[r²SCAN] Pt3Ge (110) surface [I4/mcm, no. 140], terminated by a half layer of Pt, with Pt beneath: tensile surface stress averaged over directions = 1.7 N/m
[r²SCAN] Mg2RhZn [Cmcm], (100) surface, ending in Mg over RhZn: tensile surface stress averaged over directions = 1.3 N/m
[r²SCAN] CaPd2Al3 (10-10) surface [P6/mmm, no. 191], terminated by a half layer of Al, with Pd beneath: tensile surface stress averaged over directions = 1.0 N/m
[r²SCAN] YNiGe2 (010) surface [Cmcm, no. 63], Ge-terminated, with Y beneath: tensile surface stress averaged over directions = 0.8 N/m
[r²SCAN] ZrBe5 (10-11) surface [P6/mmm, no. 191], terminated by a half layer of Be, with Be and ZrBe2 beneath: tensile surface stress averaged over directions = 1.7 N/m
[r²SCAN] omega-Zr (0001) surface, terminated by a half layer of Zr, with 2 Zr beneath: tensile surface stress averaged over directions = 1.0 N/m
[r²SCAN+rVV10] CaIn2As2 (10-11) surface [R-3m, no. 166], In-terminated, with As beneath: tensile surface stress averaged over directions = 1.2 N/m
[r²SCAN] β-BaZn2P2 (101) surface, terminated by a half layer of Ba, with Zn beneath: tensile surface stress averaged over directions = 0.2 N/m